First-principles data

Formula; Symmetry; Functional; E_mix (ref. Ca₆HfS₈ and Ca₆HfSe₈, both Fm3̄m) [meV atom⁻¹]
orthorhombic Ca₆HfS₃Se₅; Fmm2; LDA; 9.582